Calculations on the (10-10) surface of B6N3As2P (P31m) (8.9 Å film) with DFT-PBEsol (remark: doubtful: it includes the strain energy of another functional's geometry) yield a specific surface energy of -0.8 J m⁻².

Calculations on LaO (110) (Fm-3m) (10.8 Å film) with DFT-PBEsol yield a specific surface energy of 1.5 J m⁻².

With MS2, we obtain for In<sub>3</sub>Al<sub>2</sub>GaP<sub>3</sub>As<sub>3</sub> (010) (Cm) (18.4 Å film) (remark: doubtful: it includes the strain energy of another functional's geometry) a specific surface energy of 0.8 J m⁻².

Calculations on AuAlS<sub>3</sub> (010) (Cc) (5.6 Å film) with DFT-PBEsol yield a specific surface energy of 0.3 J m⁻².

With DFT (LDA), we obtain for HfCoNiSi<sub>2</sub> (100) (I-4m2) (3.7 Å film) (remark: doubtful: it includes the strain energy of another functional's geometry) a specific surface energy of 2.6 J m⁻².

Calculations on δ-Ni<sub>2</sub>Al<sub>3</sub> (0001) (P-3m1) (19.7 Å film) with PET-OMat-S (machine-learned potential) yield a specific surface energy of 1.7 J m⁻².

With DFT-PBEsol, we obtain for SiC (11-20) (P-6m2) (9.3 Å film) (remark: doubtful: it includes the strain energy of another functional's geometry) a specific surface energy of 2.0 J m⁻². When SiC (phase not stated) is measured, the mean surface energy is 2.8 J/m² (ceramic).

With DFT-PBE, we obtain for 2H-CuInO<sub>2</sub> (11-20) (P6<sub>3</sub>/mmc) (6.6 Å film) (remark: doubtful: it includes the strain energy of another functional's geometry) a specific surface energy of 1.0 J m⁻².

With DFT-PBEsol, we obtain for the (11-20) surface of MgCdZn2O4 (P3m1) (8.3 Å film) a specific surface energy of 1.0 J m⁻².

With DFT-PBEsol, we obtain for rutile VO<sub>2</sub> (100) (6.8 Å film) a specific surface energy of 0.8 J m⁻².

Calculations on monoclinic Li<sub>2</sub>ZrO<sub>3</sub> (010) (9.1 Å film) with DFT-r2SCAN (remark: doubtful: it includes the strain energy of another functional's geometry) yield a specific surface energy of 2.5 J m⁻².

Calculations on wurtzite-derived MgGeN<sub>2</sub> (100) (13.7 Å film) with AM05 (remark: doubtful: it includes the strain energy of another functional's geometry) yield a specific surface energy of 1.8 J m⁻².

Calculations on rock-salt MgO (110) (15.0 Å film) with DFT-PBEsol (remark: doubtful: it includes the strain energy of another functional's geometry) yield a specific surface energy of 2.3 J m⁻². Measurements on MgO (Fm-3m) find a surface energy of 1.2 J/m² (single crystal, solid-vapour).

With revTPSS, we obtain for the (001) facet of argutite (GeO<sub>2</sub>) (5.8 Å film) (remark: doubtful: it includes the strain energy of another functional's geometry) a specific surface energy of 1.5 J m⁻².

With MEAM (force field), we obtain for the (001) surface of Cr (Im-3m) (10.0 Å film) a specific surface energy of 2.4 J m⁻². Experiment gives Cr (bcc, Im-3m) a mean surface energy of 2.2 J/m².

With DFT-PBE, we obtain for HfZrN<sub>2</sub> (110) (P4/mmm) (11.3 Å film) (remark: doubtful: it includes the strain energy of another functional's geometry) a specific surface energy of 1.4 J m⁻².

Calculations on perovskite LaLuO<sub>3</sub> (001) (5.8 Å film) with PBE+D3(BJ) (remark: doubtful: it includes the strain energy of another functional's geometry) yield a specific surface energy of 1.5 J m⁻².

With DFT-PBE, we obtain for the (110) surface of WGeSi (I4mm) (9.3 Å film) a specific surface energy of 1.9 J m⁻².

Calculations on the (100) surface of ZrTiGe2Si2 (C2) (6.6 Å film) with PET-MAD-S 1.6 (machine-learned potential) yield a specific surface energy of 1.5 J m⁻².

With r²SCAN+rVV10, we obtain for the (110) surface of L10 FeNi (P4/mmm) (8.7 Å film) (remark: doubtful: it includes the strain energy of another functional's geometry) a specific surface energy of 2.9 J m⁻².

Calculations on loellingite FeAs<sub>2</sub> (010) (12.0 Å film) with WC (remark: doubtful: it includes the strain energy of another functional's geometry) yield a specific surface energy of 1.6 J m⁻².

Calculations on Lu<sub>2</sub>Sc<sub>3</sub>N<sub>5</sub> (010) (Immm) (9.2 Å film) with PET-OMAD-S+D3(BJ) (machine-learned potential) yield a specific surface energy of 1.8 J m⁻².

With DFT-PBEsol, we obtain for the (11-20) surface of CoNiAsSb (P3m1) (7.4 Å film) a specific surface energy of 1.2 J m⁻².

Calculations on Na<sub>5</sub>LiC<sub>6</sub> (010) (Imm2) (18.2 Å film) with DFT-r2SCAN yield a specific surface energy of 0.5 J m⁻².